Simulation summary

| crystal | symmetry | theory | calculated bandgap [eV] |
|---|---|---|---|
| tetragonal SnNa2BrI3 | I4mm | HSE | 1.33 |